* low-density a-InGaZnO₄ (ρ = 5.53 g/cm³), O atom (bonded to 2 In, 1 Ga and 1 Zn; 3.01 Å from the defect) at interstitial H (charge +1; as a hydroxyl; nearest metals Zn at 2.4 Å, Ga at 2.6 Å, Ga at 2.6 Å, In at 3.1 Å and Zn at 3.2 Å): HSE06 on r2SCAN geometries (remark: such values missed their lab check; a learned potential made the glass) quadrupole coupling C_Q of ¹⁷O 3.19 MHz